First-principles data

B2GP-PLYP-D3(BJ)//ωB97X-D3(BJ) predicts that gaseous TePh2 (name: diphenyltellurium) (remark: not checked against measurements) has an ionization energy without geometry relaxation of 7.37 eV and an AIE of 7.29 eV.
ωB97M-V//ωB97X-D3(BJ) gives gaseous ScH(iPr)2 (name: hydridodiisopropylscandium) (remark: not checked against measurements) an ionization energy without geometry relaxation of 7.70 eV, an AIE of 7.01 eV, an adiabatic electron affinity including structural rearrangement of the anion of 0.37 eV and an anion vertical detachment energy (after anion rearrangement) of 0.73 eV.
ωB97M-V//ωB97X-D3(BJ) gives gaseous SbMe2Ph (name: dimethyl(phenyl)antimony) (remark: not checked against measurements) an ionization energy without geometry relaxation of 8.34 eV and an AIE of 7.68 eV.
CCSD(T)//ωB97X-D3(BJ) predicts that gaseous B(CH2SiMe3)Cl2 (name: dichloro(trimethylsilylmethyl)borane) has an ionization energy without geometry relaxation of 10.54 eV and an AIE of 9.61 eV.
B2GP-PLYP-D3(BJ)//ωB97X-D3(BJ) predicts that gaseous Y(NMe2)2(OH) (name: bis(dimethylamido)(hydroxo)yttrium) (remark: not checked against measurements) has an ionization energy without geometry relaxation of 7.53 eV, an AIE of 6.93 eV, an EA_vert of 0.14 eV, an electron affinity E(optimized neutral) − E(optimized anion) of 0.39 eV and an anion vertical detachment energy of 0.59 eV.
ωB97M-V//ωB97X-D3(BJ) predicts that gaseous SeMePh (name: methyl(phenyl)selenium) (remark: not checked against measurements) has an ionization energy without geometry relaxation of 7.78 eV and an AIE of 7.69 eV.
ωB97M-V//ωB97X-D3(BJ) gives gaseous FeCpEt(CO)2 (name: dicarbonyl(cyclopentadienyl)(ethyl)iron) (remark: not checked against measurements) an ionization energy without geometry relaxation of 7.52 eV, an AIE of 7.17 eV and an anion vertical detachment energy of 0.82 eV.
PBE0-D3(BJ)//ωB97X-D3(BJ) predicts that gaseous MgCp(SiH3) (name: (cyclopentadienyl)(silyl)magnesium) (remark: not checked against measurements) has an ionization energy without geometry relaxation of 8.64 eV, an AIE of 8.10 eV, an electron affinity E(optimized neutral) − E(optimized anion) of 0.26 eV and an anion vertical detachment energy of 0.83 eV.
ωB97M-V//ωB97X-D3(BJ) predicts that gaseous SbMe2(tBu) (name: (tert-butyl)dimethylantimony) (remark: not checked against measurements) has an ionization energy without geometry relaxation of 8.02 eV and an AIE of 7.55 eV.
CCSD(T)//ωB97X-D3(BJ) gives gaseous ZnCl2(NHMe2) (name: dichloro(dimethylamine)zinc) (remark: not checked against measurements) an ionization energy without geometry relaxation of 10.45 eV, an ionization energy (adiabatic, cation in loosely held pieces) of 9.06 eV, an electron affinity E(optimized neutral) − E(optimized anion) of 0.39 eV and an anion vertical detachment energy of 1.75 eV.
CCSD(T)//ωB97X-D3(BJ) gives gaseous CuCl(PF3) (name: chloro(trifluorophosphine)copper) (remark: not checked against measurements) an ionization energy without geometry relaxation of 10.19 eV, an AIE of 10.24 eV, an EA_vert of 0.20 eV, an electron affinity E(optimized neutral) − E(optimized anion) of 0.83 eV and an anion vertical detachment energy of 3.72 eV.
B2GP-PLYP-D3(BJ)//ωB97X-D3(BJ) gives gaseous SnMe3(NiPr2) (name: (diisopropylamido)trimethyltin) (remark: not checked against measurements) an ionization energy without geometry relaxation of 7.17 eV and an AIE of 6.73 eV.
B2GP-PLYP-D3(BJ)//ωB97X-D3(BJ) gives gaseous AlCl2(hmds) (name: (bis(trimethylsilyl)amido)dichloroaluminium) an ionization energy without geometry relaxation of 9.13 eV.
ωB97M-V//ωB97X-D3(BJ) gives gaseous Cr(CO)4(NH3) (name: amminetetracarbonylchromium) (remark: not checked against measurements; the double hybrid and the other functionals disagree) an ionization energy without geometry relaxation of 7.12 eV.